DFT results

La2NiInO6 [P-1, No. 2]
functional: r2SCAN+U
E_form: -2.65 eV/atom

LaHfO [Pmma, No. 51]
functional: r2SCAN+rVV10
E_form: -2.07 eV/atom

CuNbO4 [P2/c, No. 13]
functional: r2SCAN
E_form: -1.84 eV/atom

BaIn2BiSb [P2/m, No. 10]
functional: r2SCAN+rVV10
E_form: -0.59 eV/atom

PtAu2MoO6 [P21/m, No. 11], spin polarization neglected
functional: r2SCAN
E_form: -0.96 eV/atom

Mn3Ga2Si4 [Cmcm, No. 63]
functional: r2SCAN
E_form: -0.19 eV/atom

ZrVSbO7 [P21/m]
functional: r2SCAN+rVV10
E_form: -2.56 eV/atom

GdBiO3 [R-3, No. 148]
functional: r2SCAN
E_form: -2.45 eV/atom

Cr2GeC MAX phase, spin polarization neglected
functional: r2SCAN
E_form: 0.07 eV/atom

CrTiN2 [R-3m, No. 166]
functional: PBEsol
E_form: -1.23 eV/atom

CsGaTe2 [C2/c, No. 15]
functional: r2SCAN
E_form: -0.88 eV/atom

LaBiPdS5 [P21/c, No. 14]
functional: r2SCAN+rVV10
E_form: -0.94 eV/atom

MgCu3ZnSi [R3m, No. 160]
functional: r2SCAN
E_form: -0.14 eV/atom

ScSn2Bi3 [Cm, No. 8]
functional: r2SCAN+rVV10
E_form: -0.21 eV/atom

V5Si3 [C2/m]
functional: r2SCAN
E_form: -0.57 eV/atom
measured: V5Si3 (I4/mcm): formation enthalpy -393 kJ/mol, or -0.509 eV/atom (298 K)

RhGe4 [P3121, No. 152]
functional: r2SCAN
E_form: -0.13 eV/atom